First-principles data

We ran HSE on a sheet of Zr2SnPtS8 and found that its electron affinity is 5.02 eV. When a nanosheet of SnBiSbTe₄ (under an in-plane biaxial strain of -1%) is calculated with HSE06@PBE, the electron affinity is 3.89 eV.